Simulation summary

[r2SCAN+rVV10] AsI₃ (R3̄), 300 K: phonon frequency below which 50% of the heat is carried for a grain size of 100 nm = 28 1/cm, phonon frequency below which 90% of the heat is carried for a grain size of 100 nm = 169 1/cm
[r2SCAN meta-GGA] BeP2 (P21/c), at 300 K: phonon frequency below which 50% of the heat is carried for a grain size of 100 nm = 142 1/cm, phonon frequency below which 90% of the heat is carried for a grain size of 100 nm = 255 1/cm
[r2SCAN meta-GGA] Zr₃Pd₄Bi₄ (I4̄2m), 300 K: phonon frequency below which 50% of the heat is carried for a grain size of 100 nm = 43 1/cm, phonon frequency below which 90% of the heat is carried for a grain size of 100 nm = 92 1/cm
[r2SCAN meta-GGA] RbLuBeF6 (P21/m), at 300 K: phonon frequency below which 50% of the heat is carried for a grain size of 100 nm = 51 1/cm, phonon frequency below which 90% of the heat is carried for a grain size of 100 nm = 241 1/cm